fluorite-type SiO₂
functional: LAK
remark: doubtful: it includes the strain energy of another functional's geometry
energy relative to the P213 structure: 1458 meV/atom

CsCl-type RuSi
functional: MACE-MPA-0 (machine-learned potential)
energy relative to the P213 structure: 15.32 meV/atom

FeSi (space group Fm-3m)
functional: PBEsol
remark: not the ground state; doubtful: it includes the strain energy of another functional's geometry
energy relative to the P213 structure: 818.6 meV/atom

CoSi (space group #216)
functional: rSCAN
remark: doubtful: it includes the strain energy of another functional's geometry
energy relative to the P213 structure: 990.7 meV/atom

NiSi (space group #216)
functional: PET-OMat-S (machine-learned potential)
energy relative to the P213 structure: 638.2 meV/atom

MnSi (space group P63/mmc), started as wurtzite
functional: optB88-vdW
remark: doubtful: it includes the strain energy of another functional's geometry
energy relative to the P213 structure: 647.0 meV/atom